DFT results

Formula	Space group	Theory	Result
barite-type calcium sulfate	Pnma, orthorhombic	DFT-r2SCAN	V_zz(Ca) -2.94 ×10²¹ V/m²; EFG asymmetry (Ca) 0.52; Ca quadrupolar coupling magnitude 2.90 MHz; position of the highest-frequency peak in the calcium NQR spectrum 0.604 MHz; V_zz(S) -0.39 ×10²¹ V/m²; EFG asymmetry (S) 0.24
MoSCl	F-43m	DFT-r2SCAN	V_zz(Mo) 1.88 ×10²¹ V/m²; EFG asymmetry (Mo) 0.00; Mo quadrupolar coupling magnitude 1.00 MHz; position of the highest-frequency peak in the molybdenum NQR spectrum 0.301 MHz; V_zz(S) -4.09 ×10²¹ V/m²; EFG asymmetry (S) 0.00
Ti8NiAu3	P4/mmm, tetragonal	DFT-r2SCAN	V_zz(Ni) -2.02 ×10²¹ V/m²; EFG asymmetry (Ni) 0.00; Ni quadrupolar coupling magnitude 7.91 MHz; position of the highest-frequency peak in the nickel NQR spectrum 3.95 MHz
FrGdCdSe3	Cmcm, orthorhombic	r2SCAN+rVV10	V_zz(Cd) -7.25 ×10²¹ V/m²; EFG asymmetry (Cd) 0.02
Tutton salt Tl2Mn(SO4)2·6H2O	-	r2SCAN+U+rVV10	V_zz(Tl) -3.72 ×10²¹ V/m²; EFG asymmetry (Tl) 0.98; V_zz(Mn) -2.13 ×10²¹ V/m²; EFG asymmetry (Mn) 0.80; Mn quadrupolar coupling magnitude 17.0 MHz; position of the highest-frequency peak in the manganese NQR spectrum 4.65 MHz
SrPd2SnSb	P4/nmm, tetragonal	DFT-r2SCAN	V_zz(Sb) 4.30 ×10²¹ V/m²; EFG asymmetry (Sb) 0.00; Sb quadrupolar coupling magnitude 56.4 MHz; position of the highest-frequency peak in the antimony NQR spectrum 16.9 MHz
Sc4C2F	R-3m, rhombohedral	DFT-r2SCAN	V_zz(C) 0.69 ×10²¹ V/m²; EFG asymmetry (C) 0.00; V_zz(F) -1.38 ×10²¹ V/m²; EFG asymmetry (F) 0.00
Ba2Pd3InGa4	P-4m2, tetragonal	DFT-r2SCAN	V_zz(Ba) 1.30 ×10²¹ V/m²; EFG asymmetry (Ba) 0.71; Ba quadrupolar coupling magnitude 7.43 MHz; position of the highest-frequency peak in the barium NQR spectrum 4.02 MHz; V_zz(In) -5.99 ×10²¹ V/m²; EFG asymmetry (In) 0.00
C12H15ClN2O2S	P-1, triclinic	r2SCAN+rVV10	V_zz(S) -23.3 ×10²¹ V/m²; EFG asymmetry (S) 0.79; S quadrupolar coupling magnitude 39.1 MHz; position of the highest-frequency peak in the sulfur NQR spectrum 21.5 MHz; V_zz(Cl) 33.7 ×10²¹ V/m²; EFG asymmetry (Cl) 0.12
Ca5Sn2Bi2	Cmce, orthorhombic	r2SCAN+rVV10	V_zz(Sn) 6.73 ×10²¹ V/m²; EFG asymmetry (Sn) 0.95; V_zz(Bi) 11.3 ×10²¹ V/m²; EFG asymmetry (Bi) 0.38; Bi quadrupolar coupling magnitude 116 MHz; position of the highest-frequency peak in the bismuth NQR spectrum 19.1 MHz
Sr3CdIrO6	R-3c	DFT-r2SCAN	V_zz(O) 7.39 ×10²¹ V/m²; EFG asymmetry (O) 0.77; O quadrupolar coupling magnitude 4.58 MHz; position of the highest-frequency peak in the oxygen NQR spectrum 1.26 MHz
ordered LaSe0.5S0.5	Pmmn, orthorhombic	r2SCAN+rVV10	V_zz(Se) -1.33 ×10²¹ V/m²; EFG asymmetry (Se) 0.14; V_zz(S) 0.75 ×10²¹ V/m²; EFG asymmetry (S) 0.12; S quadrupolar coupling magnitude 1.26 MHz; position of the highest-frequency peak in the sulfur NQR spectrum 0.633 MHz
YCoRuP2	I-4m2, tetragonal	DFT-r2SCAN	V_zz(Ru) -0.82 ×10²¹ V/m²; EFG asymmetry (Ru) 0.00; Ru quadrupolar coupling magnitude 9.09 MHz; position of the highest-frequency peak in the ruthenium NQR spectrum 2.73 MHz; V_zz(P) 4.82 ×10²¹ V/m²; EFG asymmetry (P) 0.26
Rb2V3O8	P4bm, tetragonal	r2SCAN+U	V_zz(Rb) -3.47 ×10²¹ V/m²; EFG asymmetry (Rb) 0.01; Rb quadrupolar coupling magnitude 11.2 MHz; position of the highest-frequency peak in the rubidium NQR spectrum 5.59 MHz
CaGaTeO6	P-31c, trigonal	DFT-r2SCAN	V_zz(Ca) -1.05 ×10²¹ V/m²; EFG asymmetry (Ca) 0.00; Ca quadrupolar coupling magnitude 1.03 MHz; position of the highest-frequency peak in the calcium NQR spectrum 0.221 MHz; V_zz(Ga) 2.31 ×10²¹ V/m²; EFG asymmetry (Ga) 0.00
Mn3Pt12Al	P4/mmm, tetragonal	DFT-r2SCAN	V_zz(Al) -0.20 ×10²¹ V/m²; EFG asymmetry (Al) 0.00; Al quadrupolar coupling magnitude 0.723 MHz; position of the highest-frequency peak in the aluminum NQR spectrum 0.217 MHz